Simulation summary

PbZnS₂ (#187) | MACE-MPA-0 (machine-learned potential) | volume 27.6 Å³ per atom
ScAlN2 (P-3m1) | MACE-MPA-0 (machine-learned potential) | volume 10.0 Å³ per atom
Sc₂LuAlO₆ (#187) | DFT (PBEsol) | hole mass (harmonic mean over directions) 1.148 m_e | shear modulus (Hill average) 66.25 GPa | Young's modulus (Hill average) 176.5 GPa | elastic constant C11 268.5 GPa | elastic constant C12 173.9 GPa
SrPbZr₂O₆ (#123) | DFT (PBEsol) (remark: doubtful) | hole mass (harmonic mean over directions) 1.481 m_e